Computed values

- ZnSnP2(110) [I-42d] with a SrTiO3(100) [Pm-3m] overlayer, fit 4: r²SCAN+rVV10 with HSE06 band edges valence offset (film less substrate) -1.09 eV, conduction offset (film less substrate) 0.529 eV
- CF/HfSSe heterobilayer: HSE06 with r²SCAN's spin-orbit shift calculated lower sheet's gap 1.41 eV, calculated upper sheet's gap 4.91 eV
- CoCr2O4(110) [Fd-3m]/Ba3Nb2O8(01-12) [R-3m]: r²SCAN+rVV10 work of separation 1.79 J/m², shortest distance across 1.97 Å, interface dipole 1.41 eV
- WB2(0001) [P6_3/mmc]/LuNbO4(110) [C2/c]: r²SCAN+rVV10 (remark: this method failed a lab check: work of separation) work of separation 1.35 J/m²